At the r2SCAN+rVV10 level, the ligand transfer F* + TiCl4 → Cl* + TiFCl3, which hands Cl to a top Sn atom (originally bonded to 6 F; already with 2 Cl in place of as many F) on SnF₄ surface with (001) orientation (surface unit cell of 1.65 nm²) shows an atomic charge of the reacting F atom at the transition state from Bader analysis of -0.74 e, an atomic charge of the reacting Ti atom at the transition state from Bader analysis of 2.11 e and an atomic charge of the reacting Cl atom at the transition state from Bader analysis of -0.58 e.